When the (111) surface of Pt2PdAl [Fmmm] (ending in Pd over PtAl) is calculated with r2SCAN, the surface energy σ is 1.69 J/m².